Calculated properties

| Compound | Space group | Theory | Result |
|---|---|---|---|
| Au2AgSn | Fm-3m | r2SCAN | formation energy -0.03 eV/atom |
| Ca2NpF8 | I4/mmm | r2SCAN+U | site moments (Np) 2.64 μB |
| C12H14CoN4O5Se2 | P-1 | r2SCAN+rVV10 | elastic constant (C44) 3.6 GPa; elastic constant (C55) 4.0 GPa; elastic constant (C66) 4.1 GPa; elastic constant (C14) -0.4 GPa; elastic constant (C15) -1.8 GPa; elastic constant (C16) 1.1 GPa |
| ScPd14Ga | P4/mmm | r2SCAN | mean Bader charge (Sc) 1.66 e; mean Bader charge (Pd) -0.17 e; mean Bader charge (Ga) 0.71 e |